DFT results

We ran r2SCAN on CoBe (space group Pm-3m) and found that its cobalt site moment is 0.51 μB and its beryllium site moment is -0.03 μB.
When Ca2 F6 Mn1 (space group P42/mnm) is calculated with r2SCAN+U, the manganese site moment is 4.29 μB.
We ran r2SCAN+rVV10 on K4 Np3 S8 Y1 (space group R-3m) and found that its neptunium site moment is 3.65 μB.
When Cu1 H1 Li1 O5 S1 (space group P21/m) is calculated with r2SCAN, the copper site moment is 0.70 μB.